amorphous SiO2 slab with an areal density of 4.1 OH per nm², etch step (*O)Si(OH)3 + H2O(g) → *OH + Si(OH)4(g) (H2O breaking the last Si-O back bond, with a neighbouring group of the surface as the proton's relay; once the site has reacted with 1 H2O), Si site with initial Si–O bond lengths of 1.61, 1.62, 1.63 and 1.64 Å, cell area 1.45 nm²
functional: r²SCAN+rVV10
remark: not checked against measurements; one patch of a glass that a learned potential made; one site of one small amorphous model; the surface is metastable, as it has a lower form
adsorption energy before reaction (negative if bound): -0.79 eV

Si(100)-(2×1), with one H on each dimer atom, etch step (*Si)2(*SiH)SiI + HI(g) → (*Si)(*SiH)SiI2 + *SiH (HI breaking the Si-Si back bond), 1.18 nm² cell
functional: HSE06-D3(BJ)//r²SCAN+rVV10 with a ωB97M-V cluster correction
remark: not checked against measurements
adsorption energy before reaction (negative if bound): -0.19 eV
reaction energy (from the separated reactants to the product): 1.05 eV

Ge(110), with one H on each top Ge atom, etch step (*Ge)(*GeH)2Ge(OH) + HF(g) → (*Ge)(*GeH)GeF(OH) + *GeH2 (HF breaking the Ge-Ge chain bond), 1.36 nm² cell
functional: HSE06-D3(BJ)//r²SCAN+rVV10
remark: not checked against measurements
adsorption energy before reaction (negative if bound): -0.53 eV
reaction energy (from the separated reactants to the product): 0.63 eV

β-Si3N4(0001) with 6.0 F and 6.0 NH per nm², etch step (*N)SiF3 + HF(g) → *NH + SiF4(g) (HF breaking the last Si-N back bond; once the site has reacted with 2 HF), 1.50 nm² cell
functional: HSE06-D3(BJ)//r²SCAN+rVV10 with a CCSD(T) cluster correction
remark: not checked against measurements
adsorption energy before reaction (negative if bound): -0.28 eV
reaction energy (from the separated reactants to the separated products): -0.79 eV
reaction energy (from the separated reactants to the adsorbed products, before desorption): -1.04 eV
desorption energy of the gaseous product: 0.24 eV

amorphous HfO2 with 6.7×10¹⁴ OH/cm², reaction O-H* + Ta(NtBu)(NEt2)3 → O-Ta(NtBu)(NEt2)2* + HNEt2 (first ligand exchange), 1.19 nm² surface cell
functional: rev-vdW-DF2//r²SCAN+rVV10
remark: not checked against measurements; one patch of a glass that a learned potential made
adsorption energy before reaction (negative if bound): -1.33 eV
reaction energy (from the separated reactants to the separated products, at the best site found): -1.72 eV

ZnF2(110), ligand transfer F* + GeCl4 → Cl* + GeFCl3, which hands Cl to a top Zn atom (originally bonded to 5 F), 1.65 nm² cell
functional: ωB97M-V//r²SCAN+rVV10
remark: not checked against measurements
adsorption energy before reaction (negative if bound): -0.79 eV
reaction energy (from the separated reactants to the separated products): -0.01 eV
reaction energy (from the separated reactants to the adsorbed products, before desorption): -0.56 eV
desorption energy of the gaseous product: 0.55 eV
reaction energy (from the separated reactants to the separated products, in the surface's lowest form found): -0.19 eV

InSb(110) surface without adsorbates, reaction Al(CH3)3(g) → Al(CH3)2* + CH3* (dissociative adsorption; Al(CH3)2 goes to the Sb atom and CH3 to the In atom) at two bonded surface atoms (bare In and bare Sb), 1.80 nm² surface cell
functional: rev-vdW-DF2//r²SCAN+rVV10
remark: not checked against measurements
adsorption energy before reaction (negative if bound): -0.59 eV
reaction energy (from the separated reactants to the product): -0.55 eV

clean In0.25Ga0.75N(10-10), reaction Ga(CH3)3(g) → Ga(CH3)2* + CH3* (dissociative adsorption; Ga(CH3)2 goes to the N atom and CH3 to the Ga atom) at two bonded surface atoms (bare Ga and bare N), 1.39 nm² cell
functional: r²SCAN+rVV10
remark: not checked against measurements; one random arrangement of the alloy
adsorption energy before reaction (negative if bound): -1.84 eV
reaction energy (from the separated reactants to the product): -2.56 eV

hydroxylated (0001) surface of hexagonal La2O3 with 10.0 OH groups per nm², reaction O-AlMe2* + H2O → O-AlMe(OH)* + CH4 (co-reactant's ligand exchange; following O-H* + AlMe3 → O-AlMe2* + CH4; the grafted Al is bonded to one O and one OH of the surface), 1.20 nm² surface cell
functional: rev-vdW-DF2//r²SCAN+rVV10
remark: not checked against measurements
adsorption energy before reaction (negative if bound): -0.92 eV
reaction energy (from the separated reactants to the separated products): -1.65 eV
reaction energy (from the separated reactants to the separated products, at the best site found): -1.89 eV
reaction energy (from the separated reactants to the adsorbed products, before desorption): -1.78 eV
desorption energy of the gaseous product: 0.13 eV

clean Al(111), reaction WCl5 → WCl4* + Cl* (dissociative adsorption), 1.10 nm² surface cell
functional: rev-vdW-DF2//r²SCAN+rVV10
remark: not checked against measurements
adsorption energy before reaction (negative if bound): -2.87 eV
reaction energy (from the separated reactants to the product): -3.25 eV
reaction energy (from the separated reactants to the product, at the best site found): -3.42 eV

bare AlN film surface, (10-10) orientation, reaction Ti(NMe2)4 → Ti(NMe2)3* + NMe2* (dissociative adsorption), 0.93 nm² surface cell
functional: r²SCAN+rVV10
remark: not checked against measurements
adsorption energy before reaction (negative if bound): -4.70 eV
reaction energy (from the separated reactants to the product): -4.92 eV

fluorine-passivated α-Al2O3(0001) with 10.2 fluorine atoms per nm², ligand transfer F* + SnCl4 → Cl* + SnFCl3, which hands Cl to a top Al atom (originally bonded to 2 O and 2 F), 1.37 nm² surface cell
functional: rev-vdW-DF2//r²SCAN+rVV10
remark: not checked against measurements; the starting site has a lower form
adsorption energy before reaction (negative if bound): -0.51 eV
reaction energy (from the separated reactants to the separated products): 0.54 eV
reaction energy (from the separated reactants to the adsorbed products, before desorption): -0.33 eV
desorption energy of the gaseous product: 0.86 eV

bare 4H-SiC (11-20) slab, etch step CH2F2(g) → CH2 (on 1 Si) + 2 F (each on 1 Si) (CH2F2 breaking its C-F bond), 1.07 nm² surface cell
functional: rev-vdW-DF2//r²SCAN+rVV10
remark: not checked against measurements
adsorption energy before reaction (negative if bound): -0.49 eV

InN(000-1)-(2×2)-In_ad, clean surface, reaction H2(g) → H* + H* (dissociative adsorption; H goes to the N rest atom and H to the In adatom) at an adatom and the nearest rest atom (bare In and bare N), 1.30 nm² surface cell
functional: rev-vdW-DF2//r²SCAN+rVV10
remark: not checked against measurements
adsorption energy before reaction (negative if bound): -0.09 eV
reaction energy (from the separated reactants to the product): -2.39 eV

clean Pt(111), reaction MoCl5 → MoCl4* + Cl* (dissociative adsorption), 1.07 nm² surface cell
functional: r²SCAN+rVV10
remark: not checked against measurements; its electronic state is in doubt
adsorption energy before reaction (negative if bound): -3.28 eV
reaction energy (from the separated reactants to the product): -3.42 eV

InAs (001) (beta2(2x4) reconstruction, otherwise clean), reaction AsH2C(CH3)3(g) + Cl* → AsHC(CH3)3* + HCl(g) (exchange with a surface group; the molecule's H atom bonds to the surface group's Cl atom, and the rest of the molecule stays on the surface) at a surface In atom at the trench's edge, H on an adjacent As, 2.96 nm² surface cell
functional: r²SCAN+rVV10
remark: not checked against measurements
adsorption energy before reaction (negative if bound): -1.05 eV
reaction energy (from the separated reactants to the separated products): 0.86 eV
reaction energy (from the separated reactants to the adsorbed products, before desorption): 0.25 eV
desorption energy of the gaseous product: 0.60 eV

GaAs(110) (clean surface), etch step *GaF2 + HF(g) → *GaF2-F + H (on 1 As), where F is shared with Ga (HF splitting its H-F bond; once the site has reacted with 2 HF), 1.35 nm² surface cell
functional: rev-vdW-DF2//r²SCAN+rVV10
remark: not checked against measurements
adsorption energy before reaction (negative if bound): -0.61 eV
reaction energy (from the separated reactants to the product): -0.64 eV

diamond (110) (H-terminated apart from the reacting site), reaction H(g) + SiH2Cl* → SiH2* + HCl(g) (abstraction by a radical) at a surface C atom, H on an adjacent C, 1.07 nm² surface cell
functional: ωB97M-V//r²SCAN+rVV10 with a CCSD(T) cluster correction
remark: not checked against measurements
adsorption energy before reaction (negative if bound): 0.00 eV
reaction energy (from the separated reactants to the separated products): 0.07 eV
reaction energy (from the separated reactants to the adsorbed products, before desorption): -0.11 eV
desorption energy of the gaseous product: 0.18 eV

bare p(2×2)-reconstructed Si0.5Ge0.5(100) with buckled dimers, etch step PF3(g) → F (on 1 Si) + PF2 (on 1 Ge) (PF3 breaking its P-F bond), 1.22 nm² surface cell
functional: HSE06-D3(BJ)//r²SCAN+rVV10
remark: not checked against measurements; one random arrangement of the alloy
adsorption energy before reaction (negative if bound): -0.97 eV
reaction energy (from the separated reactants to the product): -1.45 eV

clean (110)-oriented AlAs surface, reaction SbH3(g) → SbH2* + H* (dissociative adsorption; SbH2 goes to the Al atom and H to the As atom) at two bonded surface atoms (bare Al and bare As), 1.36 nm² supercell
functional: rev-vdW-DF2//r²SCAN+rVV10
remark: not checked against measurements
adsorption energy before reaction (negative if bound): -0.68 eV
reaction energy (from the separated reactants to the product): -0.35 eV
reaction energy (from the separated reactants to the product, at the best site found): -1.10 eV

clean Co(0001), etch step CH3Cl(g) → CH3 (on 3 Co) + Cl (on 3 Co) (CH3Cl breaking its C-Cl bond), 0.84 nm² surface cell
functional: RPBE//r²SCAN+rVV10
remark: not checked against measurements
adsorption energy before reaction (negative if bound): 0.15 eV
reaction energy (from the separated reactants to the product): -1.11 eV

GaN(10-10) surface without adsorbates, reaction PH3(g) → PH2* + H* (dissociative adsorption; PH2 goes to the Ga atom and H to the N atom) at two top atoms that face each other across a trough (bare Ga and bare N), 1.32 nm² surface cell
functional: HSE06-D3(BJ)//r²SCAN+rVV10
remark: not checked against measurements
adsorption energy before reaction (negative if bound): -1.13 eV
reaction energy (from the separated reactants to the product): -2.05 eV

pristine rutile SnO2(110), etch step PF3(g) → F (on 1 Sn) + PF2 (on 1 O and 1 Sn) (PF3 breaking its P-F bond), 1.29 nm² surface cell
functional: RPBE//r²SCAN+rVV10
remark: not checked against measurements; sensitive to the slab's thickness
adsorption energy before reaction (negative if bound): 0.04 eV
reaction energy (from the separated reactants to the product): -0.78 eV

MgO(100) (clean surface), etch step *MgCl + HCl(g) → *MgCl-Cl + H (on 1 O) (HCl splitting its H-Cl bond; once the site has reacted with 1 HCl), 1.41 nm² surface cell
functional: HSE06-D3(BJ)//r²SCAN+rVV10
remark: not checked against measurements
adsorption energy before reaction (negative if bound): -0.78 eV

clean wurtzite ZnO(10-10) surface, etch step CF3I(g) → CF3 (on 1 O) + I (on 2 Zn) (CF3I breaking its C-I bond), 1.34 nm² surface cell
functional: HSE06-D3(BJ)//r²SCAN+rVV10
remark: not checked against measurements
adsorption energy before reaction (negative if bound): -0.96 eV
reaction energy (from the separated reactants to the product): -3.15 eV

a-HfF4, ligand transfer F* + SiBr4 → Br* + SiFBr3, which hands Br to a top Hf atom (originally bonded to 6 F), 1.39 nm² surface cell
functional: r²SCAN+rVV10
remark: not checked against measurements; one site of one small amorphous model
adsorption energy before reaction (negative if bound): -0.68 eV
reaction energy (from the separated reactants to the separated products): -0.38 eV
reaction energy (from the separated reactants to the adsorbed products, before desorption): -0.84 eV
desorption energy of the gaseous product: 0.46 eV

CoCl2(10-14) surface, ligand transfer Cl* + Al(CH3)3 → CH3* + AlCl(CH3)2, which hands CH3 to a top Co atom (originally bonded to 5 Cl), 1.49 nm² surface cell
functional: rev-vdW-DF2//r²SCAN+rVV10
remark: not checked against measurements
adsorption energy before reaction (negative if bound): -0.85 eV
reaction energy (from the separated reactants to the separated products): 0.38 eV

hydroxylated ZrO2(-111) of the monoclinic phase, with 4.5 bridging OH groups per nm², reaction O-H* + Ti(OiPr)4 → O-Ti(OiPr)3* + iPrOH (first ligand exchange), 1.33 nm² supercell
functional: HSE06-D3(BJ)//r²SCAN+rVV10
remark: not checked against measurements; includes a rearrangement of the surface
adsorption energy before reaction (negative if bound): -3.69 eV

hydroxylated bixbyite In2O3(111) with 3.4×10¹⁴ cm⁻² bridging OH groups, reaction OH* + MeOH → OMe* + H2O (surface group's replacement), 1.78 nm² surface cell
functional: HSE06-D3(BJ)//r²SCAN+rVV10
remark: not checked against measurements
adsorption energy before reaction (negative if bound): -1.15 eV
reaction energy (from the separated reactants to the separated products): -0.07 eV
reaction energy (from the separated reactants to the adsorbed products, before desorption): -0.84 eV
desorption energy of the gaseous product: 0.77 eV

fluorinated β-Ga2O3(010), with 11.6 F per nm², ligand transfer F* + CH3OH → OCH3* + HF, which hands OCH3 to a top Ga atom (originally bonded to 3 F and 2 O), 1.37 nm² cell
functional: rev-vdW-DF2//r²SCAN+rVV10
remark: not checked against measurements; the surface is metastable, as it has a lower form
adsorption energy before reaction (negative if bound): -1.60 eV
reaction energy (from the separated reactants to the separated products): -0.23 eV
reaction energy (from the separated reactants to the adsorbed products, before desorption): -1.27 eV
desorption energy of the gaseous product: 1.04 eV

(-111) surface of β-ZrF4, ligand transfer F* + Ga(CH3)3 → CH3* + GaF(CH3)2, which hands CH3 to a top Zr atom (originally bonded to 6 F), 1.80 nm² surface cell
functional: HSE06-D3(BJ)//r²SCAN+rVV10
remark: not checked against measurements
adsorption energy before reaction (negative if bound): -0.65 eV
reaction energy (from the separated reactants to the separated products): 1.10 eV
reaction energy (from the separated reactants to the adsorbed products, before desorption): -0.52 eV
desorption energy of the gaseous product: 1.61 eV

otherwise clean InP(111)A-2×2, reaction AsH3(g) + Cl* → AsH2* + HCl(g) (exchange with a surface group; the molecule's H atom bonds to the surface group's Cl atom, and the rest of the molecule stays on the surface) at a surface In atom, a neighbouring P bears H, 1.80 nm² cell
functional: ωB97M-V//r²SCAN+rVV10
remark: not checked against measurements
adsorption energy before reaction (negative if bound): -0.57 eV
reaction energy (from the separated reactants to the separated products): 0.99 eV
reaction energy (from the separated reactants to the adsorbed products, before desorption): 0.51 eV
desorption energy of the gaseous product: 0.48 eV